Calculated properties

At the B3LYP-D4/C-PCM with no outer waters level, aqueous-phase [Sr(C<sub>3</sub>H<sub>2</sub>O<sub>4</sub>)(H<sub>2</sub>O)<sub>6</sub>] (square antiprismatic, singlet, ligand bound by 2 carboxyl O; ligand, in any protonation state: malonate) shows a min. Sr–O bond length (ligand carboxyl O) of 2.588 Å, a maximum Sr–O(carboxyl) bond distance of 2.596 Å, a shortest bond distance between strontium and an aqua ligand of 2.601 Å and a maximum Sr–O(water) bond length of 2.671 Å.